First-principles data

Calculations on a freestanding [100]-oriented nanowire, 0.96 nm in diameter, of molybdenum silicide (Mo3Si) (#223) (wire stoichiometry Mo18Si6, 24 atoms in the 1D unit cell) with DFT-r2SCAN (remark: magnetic here, unlike the bulk, perhaps spuriously) yield a density of states at the Fermi level of 0.531 states/(eV atom). With r2SCAN on PBEsol geometries, we obtain for a random distribution of Nb on the Ni sublattice of nickel silicide (NiSi) (#62) (12.0 defects per 100 lattice sites, i.e. 24% of the Ni sublattice) (remark: the lattice partly rebuilt itself on relaxing; a cell changed shape, which a film might not allow; not fully relaxed) a density of states at the Fermi level of 0.37 states/(eV atom). Calculations on non-crystalline Ru36Al54O10 (melt-quench model) with LDA on PBEsol geometries (remark: its elements have begun to separate, so it may depend on the cell's size; a learned potential made the glass) yield a density of states at the Fermi level of 0.46 states/(eV atom). With RPBE on rescaled r2SCAN geometries, we obtain for a freestanding [010]-oriented nanowire, 0.77 nm in diameter, of intermetallic Cu3Al (#59) (20 atoms per axial period (Al5Cu15), setting with b longer than a) a density of states at the Fermi level of 0.526 states/(eV atom). Calculations on a freestanding [100]-oriented nanowire, 0.59 nm in diameter, of Ni (#225) (9 atoms per period) with RPBE on rescaled PBEsol geometries yield a density of states at the Fermi level of 2.29 states/(eV atom). Calculations on a freestanding 3.11-nm-thick (0001)-oriented thin film of intermetallic Pt2Al3 (#164) (30 atomic layers thick, Al surface and Pt subsurface layers on each side, 0.97 Å apart before relaxation) with DFT-r2SCAN yield a density of states at the Fermi level of 0.179 states/(eV atom). Calculations on a random distribution of Nb on the Al sublattice of intermetallic CuAl2 (#140) (2.9 defects per 100 lattice sites, i.e. 4% of the Al sublattice) with DFT-PBEsol (remark: many defects may have changed form on relaxing) yield a density of states at the Fermi level of 0.34 states/(eV atom). Calculations on a random distribution of Sn on the Mo sublattice of Mo (#229) (c = 3.0/100 per lattice site) with DFT-PBEsol yield a density of states at the Fermi level of 0.56 states/(eV atom). With DFT-r2SCAN, we obtain for a freestanding 1-nm-thick (11-20)-oriented thin film of intermetallic Ni2Al3 (#164) (number of atomic layers N = 5) a density of states at the Fermi level of 0.352 states/(eV atom). With PBEsol + non-self-consistent spin-orbit coupling on rescaled r2SCAN geometries, we obtain for a free-standing 1.19 nm thick (111) film of Au (Fm-3m) (5 atomic layers, with 6.8 Cl atoms/nm² adsorbed in an ordered layer on the top face) a density of states at the Fermi level (per atom of the conductor) of 0.386 states/(eV atom).